{"formula": "In3Ga2AsP4", "sg": "Imm2", "xc": "PBEsol", "bulk modulus [GPa]": 70}